First-principles data

near-interfacial silicon vacancy in a SiO₂/Si₀.₇₅Ge₀.₂₅ heterostructure ((001) orientation, Si₀.₇₅Ge₀.₂₅ strained in plane to match silicon), in the Si₀.₇₅Ge₀.₂₅, 3.5 Å away from interface 1, site bonded to 1 germanium and 3 silicon atoms; HSE06 (remark: one site in one model; a nearby site is lower; a lower state of another sort isn't counted; includes a wider rearrangement of the stack; not converged with the cell's size; this method missed its lab check); trap energy ET − Ev in Si₀.₇₅Ge₀.₂₅ band-edge reference, vertical transition 0 → -1 0.59 eV; energy gained by relaxing the defect in charge state -1 from the geometry of charge state 0 0.17 eV; trap energy ET − Ev in Si₀.₇₅Ge₀.₂₅ band-edge reference, vertical transition -1 → 0 0.27 eV; energy gained by relaxing the defect in charge state 0 from the geometry of charge state -1 0.16 eV; ΔQ between the relaxed geometries of charge states 0 and -1 2.3 amu^½ Å